{"formula": "GaBAl₆P₈", "sg": "P1", "xc": "PBE0", "remark": "doubtful: it includes the strain energy of another functional's geometry", "E_mix (ref. GaAl₃P₄ and BAl₃P₄, both Cc) [meV/atom]": 5.739}
{"formula": "Ni3Al4", "sg": "C2/m", "case": "(001) surface, 13.6 Å film", "xc": "PBEsol", "surface energy γ [J/m²]": 1.63}
{"formula": "Zn₂SnSiN₄", "sg": "Pc", "xc": "PW91", "volume per atom [A^3/atom]": 12.2}
{"formula": "WTiSi₂", "sg": "Pmm2", "case": "neutral W vacancy, relative to the pure elements, supercell of 32 atoms", "xc": "PET-OMat-S (machine-learned potential)", "E_form [eV]": 1.38}